| Formula | System | Theory | Remark | I 3d5/2 binding energy (referenced to the vacuum level of the adsorbate-free surface, calibrated to one measured line) [eV] |
|---|---|---|---|---|
| amorphous Al2O3 with a surface OH density of 7.2 nm⁻² | I atom (no bond to the surface; accepting 3 H bonds from O) of reacted SiI4 (split into I3Si (on O) and I (with no bond to the surface)), adsorbed at a surface density of 0.90 × 10¹⁴ per cm² | HSE06 ΔSCF on r²SCAN+rVV10 geometries | its lab check passed, but had no case like this; one small patch, and a learned potential made the glass; the surface is metastable, as it has a lower form; other products may be lower | 623.59 |
| dried amorphous SiO2, with strained, exposed Si and 1.4 free OH per nm² | I atom (in HfI4; bonded to Hf, and to Si of the surface) of reacted HfI4 (inserted into a surface Si-O bond), coverage 0.69 per nm² | HSE06 ΔSCF on r²SCAN+rVV10 geometries | its lab check passed, but had no case like this; one small patch, and a learned potential made the glass; the surface is metastable, as it has a lower form; other products may be lower | 626.29 |